First-principles data

## C-type Y<sub>2</sub>O<sub>3</sub>, (Al<sub>Y</sub>–O<sub>i</sub>) defect complex, charge +2, on the Y site with 6 O at 2.25 to 2.33 Å
r2SCAN meta-GGA results
remark: such values missed their lab check, which had only other elements
initial-state Y 3d binding-energy shift from the perfect crystal (mean over 2 atoms 3.5 Å from the defect's centre): 0.89 eV
initial-state Y 3d binding-energy shift from the perfect crystal (mean over 2 atoms 3.6 Å from the defect's centre): 0.39 eV
initial-state Y 3d binding-energy shift from the perfect crystal (one atom 3.8 Å from the defect's centre, the lower in value of 2 sorts there): 0.51 eV
initial-state Y 3d binding-energy shift from the perfect crystal (mean over 2 atoms 3.8 Å from the defect's centre, the higher in value of 2 sorts there): 0.61 eV
initial-state Y 3d binding-energy shift from the perfect crystal (one atom 3.9 Å from the defect's centre): 0.47 eV
initial-state Y 3d binding-energy shift from the perfect crystal (one atom 4.2 Å from the defect's centre): 0.65 eV